DFT results

We ran RPBE on diffusion of the pair of substitutional P and a vacancy on Si sites along the (110) twin boundary in MnP-type NiSi (remark: not checked against measurements) and found that its barrier height for diffusive migration along [001] is 1.71 eV, its barrier height for diffusive migration along [1-10] is 1.71 eV, its migration barrier along the easiest direction, referenced to bulk is 0.33 eV and its migration barrier in the easiest direction minus the bulk's, plus the segregation energy is -0.33 eV.

When diffusion of the pair of substitutional Cl and a vacancy on Cu sites in bulk θ-CuAl2 is calculated with r²SCAN (remark: not checked against measurements; the defect's lowest form includes an antisite, and might come apart; a path might leave an antisite behind), the migration energy (Em) is 1.37 eV.

When diffusion of the pair of substitutional Ag and a vacancy on Al sites along the Σ5 (310)[001] symmetric tilt grain boundary in CsCl-type IrAl is calculated with RPBE (remark: not checked against measurements; a path might leave an antisite behind), the barrier height for diffusive migration along [1-30] is 4.72 eV, the migration barrier along the easiest direction, referenced to bulk is -1.33 eV and the migration barrier in the easiest direction minus the bulk's, plus the segregation energy is -1.90 eV.

When vacancy-mediated Sb diffusion in cubic Mo3Al (space group #223) (starting from an Sb_Mo–V_Mo pair, whose minimum-energy arrangement puts Sb on the Al sublattice) is calculated with r²SCAN (remark: not checked against measurements; an upper bound; activation energies built on it missed their lab check), the activation energy for migration in three dimensions is 3.77 eV and the highest saddle-point energy for solute jumps, relative to the most stable solute–vacancy pair is 2.03 eV.